Computed values

| compound | space group | system | functional | remark | result |
|---|---|---|---|---|---|
| molybdenum disulfide | - | sheet, +3% in-plane biaxial strain | non-SCC DFTB+LJ (tight binding) | - | directional harmonic mean hole mass ⟨1/m_h*⟩⁻¹ 0.577 m0; E(ε) − E(0) 36.91 meV per atom; average in-plane stress (tensile positive) 6.100 N/m |
| SrCaSb4O12 | P-31m | - | r2SCAN | - | directional harmonic mean hole mass ⟨1/m_h*⟩⁻¹ 3.422 m0 |
| HfTi3O8 | C2/m | +1.5% uniaxial strain along [010] | GFN1-xTB (tight binding) | - | directional harmonic mean hole mass ⟨1/m_h*⟩⁻¹ 0.811 m0; E(ε) − E(0) 1.714 meV per atom; uniaxial stress σ (positive in tension) 3.684 GPa |
| ordered Cd0.5Zn0.5Se | P-3m1 | - | optB88-vdW | - | directional harmonic mean hole mass ⟨1/m_h*⟩⁻¹ 0.980 m0 |
| Ba2 O1 Te1 | P3m1 | - | WC | doubtful | directional harmonic mean hole mass ⟨1/m_h*⟩⁻¹ 1.262 m0 |
| Ca2 O8 P2 Sr1 | R-3m | +1.2% [0001] uniaxial strain | PBEsol | doubtful | directional harmonic mean hole mass ⟨1/m_h*⟩⁻¹ 1.885 m0 |
| B1 Ga2 N4 Sc1 | P3m1 | - | PBE | - | directional harmonic mean hole mass ⟨1/m_h*⟩⁻¹ 0.789 m0 |
| ordered Sc0.4Ga0.4Al0.2N | C2/m | - | PBEsol | - | directional harmonic mean hole mass ⟨1/m_h*⟩⁻¹ 0.565 m0 |